{"compound": "MgHgCdS3", "space_group": "P3m1", "method": "GGA-PBEsol", "effective mass of electrons [m_e]": 0.11}
{"compound": "NiVO4", "space_group": "P2/c", "system": "-2.25% uniaxial strain along [010]", "method": "r²SCAN", "a-axis lattice constant [angstrom]": 4.351, "cell length b [angstrom]": 5.253, "unit-cell parameter c [angstrom]": 4.821, "mass per unit volume [g/cm3]": 5.235, "mean distance to the closest neighbouring atom [angstrom]": 1.821, "shortest bond length from Ni to its first coordination sphere [angstrom]": 1.883}
{"compound": "Ba2HgMoO6", "space_group": "I4/m", "method": "optB88-vdW", "effective mass of electrons [m_e]": 0.40}
{"compound": "C5H4N2O3Se2", "space_group": "P-1", "method": "HSE06+D3", "longest C–X distance (X = first-shell neighbor) [angstrom]": 1.502}